First-principles data

r2SCAN+rVV10 run on pseudomorphic Zr on clean TaC(100), 3 ML finished: electronic work function (EWF) = 4.06 eV, shortest distance between the first layer and substrate C atoms = 2.30 Å, Bader charge per atom in the first layer = 0.52 e, magnitude of the Hirshfeld spin moment per top-layer atom = 0.52 μ_B, surface-layer d-band centre with respect to the Fermi level = 1.45 eV
DFT-HSE06 run on a Si dangling bond (backed by two Si and one O) near the interface of HfO2/SiO2 on Si(001), 0.6 Å into the Si from interface 1, the upper (001) face of Si against SiO2, total charge -1, reaction: Si-H + H in a bond of the channel → bare Si + H2 (remark: one path at one site in one model; the bonds that change differ from those named; an end point may not be fully relaxed; this method missed its lab check) finished: energy of the initial state relative to the neutral dangling bond alone, H2 in the gas and an electron at the conduction edge of Si = 1.05 eV, energy of the final state relative to the neutral dangling bond alone, H2 in the gas and an electron at the conduction edge of Si = -0.01 eV